Simulation summary

According to GGA-PBEsol, the band of the Si-Si stretch of SiH bonded to two Cl and Si (mixed with the motion of the slab's own bonds; symmetric Si-Cl stretch of Cl bonded to Si; one mode per cell) at the reacting site after the step SiH2Cl2(g) → SiHCl2* + H* (at two neighbouring top atoms (bare Si and bare Si)) on Si(111) slab with H atoms on the remaining surface sites (in-plane cell area of 1.2 nm²) (remark: not checked against measurements; the product may have lower forms; less sure, as it couples to atoms that were held; rough, from few k-points) has a total in-plane IR intensity per cell (both components added) of 1.2 km/mol.
According to r²SCAN+rVV10, the band of the O-H stretch of weakly hydrogen-bonded OH bonded to Si (one mode per cell) at the reacting site before the step O-H* + RuCp2 → O-Ru(C5H5)* + CpH on Q³ α-cristobalite SiO2(101) surface (4.9 SiOH nm⁻²) (in-plane cell area of 1.6 nm²) (remark: not checked against measurements) has an absolute IR intensity A per cell (E-field perpendicular to the surface) of 18 km/mol.
According to GGA-PBEsol, the band of the rock of CH3 bonded to N (mixed with the rock of CH3 bonded to C; twist of CH2 bonded to C and N; the highest in wavenumber of 3 such; one mode per cell) at the reacting site after the step Hf(NEtMe)4 → Hf(NEtMe)3* + NEtMe* on clean β-Si3N4(0001) surface (in-plane cell area of 1.5 nm²) (remark: not checked against measurements; the product may have lower forms; rough, from few k-points) has a total in-plane IR intensity per cell (both components added) of 91 km/mol.
At the rev-vdW-DF2 level, the band of the O-H stretch of hydrogen-bonded OH bonded to Ge (one mode per cell) at the reacting site after the step O-H* + Hf(NMe2)4 → O-Hf(NMe2)3* + HNMe2 on Ge(100)-(2×1) with coadsorbed OH and H (one pair per dimer, all OH along one edge of the dimer row) (in-plane cell area of 1.3 nm²) (remark: not checked against measurements; the product may have lower forms) shows an absolute IR intensity A per cell (E-field perpendicular to the surface) of 300 km/mol.
At the GGA-PBEsol level, the band of the rock of CH3 bonded to O (2 modes per cell) at the reacting site after the step O-H* + Hf(MeCp)2Me(OMe) → O-Hf(MeCp)2(OMe)* + CH4 on hydroxylated (0001) surface of α-Al2O3 at a bridging OH coverage of 15.3 nm⁻² (in-plane cell area of 1.4 nm²) (remark: not checked against measurements; the product may have lower forms; rough, from few k-points) shows a total in-plane IR intensity per cell (both components added) of 460 km/mol.
At the GGA-PBEsol level, the band of the torsion of OH bonded to Al (6 modes per cell) on AlN(10-10) passivated with one OH group on every outermost Al and one H atom on every outermost N (in-plane cell area of 0.9 nm²) (remark: not checked against measurements; less sure, as it couples to atoms that were held) shows an absolute IR intensity A per cell (E-field perpendicular to the surface) of 0.0 km/mol.